[hybrid DFT (HSE06)] β-Ga2O3 in C2/m, As on O's site, on the O site with 3 Ga neighbours at a mean 1.91 Å, net spin 1 μB at charge +2 and 0 μB at charge +1, in a metastable form at charge +1 (remark: one charge is never the lowest (negative U); such barriers missed their lab check, and real ones can be far lower): classical capture barrier from the configuration-coordinate curves (electron capture at charge +2) = 0.19 eV, Marcus capture barrier (electron capture at charge +2) = 0.19 eV
[hybrid DFT (HSE06)] baddeleyite-type HfO2, substitutional P impurity at the O site (P_O), at the O site with 3 Hf neighbors (average distance 2.08 Å), spin moment 0 μB in the +5 charge state and 1 μB in the +4 charge state, with the +4 charge state in a metastable structure (remark: it has rearranged away from the named sites; one charge is never the lowest (negative U); the host also self-traps holes; such barriers missed their lab check, and real ones can be far lower): classical capture barrier from the configuration-coordinate curves (hole capture at charge +4) = 0.06 eV, Marcus capture barrier (hole capture at charge +4) = 0.16 eV
[hybrid DFT (HSE06)] 4H-SiC, substitutional Ga impurity at the Si site (Ga_Si), h configuration on the Si sublattice, M(q = 0) = 1 μ_B, M(q = -1) = 0 μ_B (remark: the carrier changes its orbital on the way; from an extrapolated curve; such barriers missed their lab check, and real ones can be far lower): classical capture barrier from the configuration-coordinate curves (hole capture at charge -1) = 0.00 eV
[HISS] β-Si3N4 in P63/m, Re on Si's site, net spin 1 μB at charge -4 and 2 μB at charge -5, in a metastable form at charge -5 (remark: one charge is never the lowest (negative U); an unsure charge correction; such barriers missed their lab check, and real ones can be far lower): classical capture barrier from the configuration-coordinate curves (electron capture at charge -4) = 0.12 eV, Marcus capture barrier (electron capture at charge -4) = 0.12 eV
[DFT (r2SCAN)] alpha-Al2O3 in R-3c, rhombohedral, interstitial C atom (C_i), spin-polarized, total moment 0 μB at charge state +4 and 1 μB at charge state +3, not the lowest-energy structure but a metastable one at charge state +3 (remark: the same atoms are lower as another defect; an unsure charge correction; one vibration describes it poorly; such barriers missed their lab check, and real ones can be far lower): classical capture barrier from the configuration-coordinate curves (hole capture at charge +3) = 0.21 eV
[hybrid DFT (HSE06)] diamond cubic Si in Fd-3m, cubic, B-vacancy complex (V_Si–B_Si), spin magnetic moments of 0 and 1 μB in charge states +1 and 0, respectively (remark: from an extrapolated curve; such barriers missed their lab check, and real ones can be far lower): classical capture barrier from the configuration-coordinate curves (electron capture at charge +1) = 1.09 eV
[DFT (r2SCAN)] low quartz (SiO2), interstitial Au atom (Au_i), spin-polarized, total moment 1 μB at charge state 0 and 0 μB at charge state -1, not the lowest-energy structure but a metastable one at charge state -1 (remark: one charge is never the lowest (negative U); such barriers missed their lab check, and real ones can be far lower): classical capture barrier from the configuration-coordinate curves (electron capture at charge 0) = 0.38 eV, Marcus capture barrier (electron capture at charge 0) = 0.43 eV, classical capture barrier from the configuration-coordinate curves (hole capture at charge -1) = 2.44 eV, Marcus capture barrier (hole capture at charge -1) = 1.55 eV
[DD-r2SCAN] InGaZnO4 in P2/m, Rh on Ga's site, with its cations ordered, net spin 2 μB at charge 0 and 1 μB at charge -1 (remark: from an extrapolated curve; such barriers missed their lab check, and real ones can be far lower): classical capture barrier from the configuration-coordinate curves (hole capture at charge -1) = 1.70 eV
[HISS] diamond-cubic Ge in Fd-3m, Sb on Ge's site next to a vacancy of Ge, net spin 1 μB at charge -2 and 0 μB at charge -3 (remark: such barriers missed their lab check, and real ones can be far lower): classical capture barrier from the configuration-coordinate curves (electron capture at charge -2) = 0.07 eV, Marcus capture barrier (electron capture at charge -2) = 0.10 eV
[DFT (r2SCAN)] α-GaN, N antisite on the Ga site (N_Ga), spin-polarized, total moment 0 μB at charge state 0 and 1 μB at charge state -1, not the lowest-energy structure but a metastable one at charge state 0 (remark: such barriers missed their lab check, and real ones can be far lower): classical capture barrier from the configuration-coordinate curves (electron capture at charge 0) = 0.00 eV, Marcus capture barrier (electron capture at charge 0) = 0.00 eV, Marcus capture barrier (hole capture at charge -1) = 0.54 eV
[DD-r2SCAN] m-ZrO2, substitutional Os impurity at the Zr site (Os_Zr), spin magnetic moments of 2 and 3 μB in charge states +2 and +1, respectively (remark: a lower electronic state was found; the carrier changes its orbital on the way; the host also self-traps holes; from an extrapolated curve; such barriers missed their lab check, and real ones can be far lower): classical capture barrier from the configuration-coordinate curves (hole capture at charge +1) = 0.02 eV
[DFT (r2SCAN)] zinc-blende Si0.5Ge0.5, substitutional Se impurity at the Si site (Se_Si), chemically ordered alloy, total spin moment of 1 μ_B in the +1 charge state and 0 μ_B in the 0 charge state (remark: from an extrapolated curve; such barriers missed their lab check, and real ones can be far lower): classical capture barrier from the configuration-coordinate curves (electron capture at charge +1) = 0.89 eV